At the r2SCAN+U (on a learned potential's structures, which DFT didn't relax again where its forces were small, with any size correction from that potential's own relaxations) level, thallium manganese trifluoride (Pm3̄m) (ion: F, by: vacancy, directions: 1) shows a F vacancy migration barrier along the lowest-energy path of 0.43 eV.
At the r2SCAN+U (on a learned potential's structures, which DFT didn't relax again where its forces were small, with any size correction from that potential's own relaxations) level, manganous fluoride (I4₁/amd) (ion: F, by: vacancy, directions: 1) shows a F vacancy migration barrier along the lowest-energy path of 0.16 eV.
According to r2SCAN (on a learned potential's structures, which DFT didn't relax again where its forces were small, with any size correction from that potential's own relaxations), PbSbF₇ (P1̄) (ion: F, by: vacancy, directions: 1) (remark: here with no correction for the supercell's size) has a F vacancy migration barrier along the lowest-energy path of 0.16 eV.